First-principles data

Ta2WMoSi8 in Cmm2, Nb incorporated on the Ta sublattice (Nb_Ta) (site 1 of 2), 16.7% Nb by DFT-r2SCAN => density of states within about 0.4 eV of the Fermi level 0.226 states/eV per atom
Hf3ZrC2N2 in I4/mmm, S incorporated on the N sublattice (S_N), 1 in 8 by TPSS => density of states within about 0.4 eV of the Fermi level 0.224 states/eV per atom